PBE+D3 run on PbCdO₂, two-dimensional (2D) nanosheet, ε_biax = -2% in plane finished: direction-averaged hole mass mh (harmonic mean) = 0.655 m₀, E_strain = 6.462 meV per atom, mean in-plane stress (σxx + σyy)/2 (negative in compression) = -1.178 N/m